Calculated properties

formula; space group; theory; remark; piezoelectric constant e11 [C/m²]; piezoelectric constant e14 [C/m²]; piezoelectric constant e15 [C/m²]; piezoelectric constant e22 [C/m²]; piezoelectric constant e31 [C/m²]; piezoelectric constant e33 [C/m²]
yttrium bismuth nickel oxide YBiNi2O6; #146; r²SCAN+U and HSE06; signs depend on the cell's orientation; -0.34; -0.04; 0.13; 0.22; -0.43; -1.41